Simulation summary

When Sn3S5Se [P3m1] is calculated with PBE+D3(BJ), the elastic stiffness coefficient c<sub>13</sub> is 14.04 GPa, the elastic stiffness coefficient c<sub>33</sub> is 29.69 GPa, the elastic stiffness coefficient c<sub>44</sub> is 11.02 GPa and the Hill-averaged Poisson ratio is 0.237. We ran GGA-PBE on tetragonal B<sub>2</sub>NP [P-4m2, tetragonal] and found that its elastic stiffness coefficient c<sub>13</sub> is 108.3 GPa, its elastic stiffness coefficient c<sub>33</sub> is 492.4 GPa and its elastic stiffness coefficient c<sub>44</sub> is 240.1 GPa. When tetragonal CoAl<sub>3</sub> [P4/mmm, tetragonal] is calculated with DFT-LDA, the elastic stiffness coefficient c<sub>13</sub> is 65.25 GPa, the elastic stiffness coefficient c<sub>33</sub> is 168.3 GPa, the elastic stiffness coefficient c<sub>44</sub> is 7.53 GPa and the Hill-averaged Poisson ratio is 0.371. We ran GGA-PBEsol on trigonal Mg<sub>2</sub>CdZnS<sub>4</sub> [P3m1, trigonal] (on the lattice of Mg2CdZnSe4) and found that its elastic stiffness coefficient c<sub>13</sub> is 13.76 GPa, its elastic stiffness coefficient c<sub>33</sub> is 68.98 GPa, its elastic stiffness coefficient c<sub>44</sub> is 19.45 GPa, its Hill-averaged Poisson ratio is 0.226, its longitudinal sound speed in the polycrystalline material is 4.574 km s⁻¹ and its polycrystalline shear wave velocity is 2.722 km s⁻¹.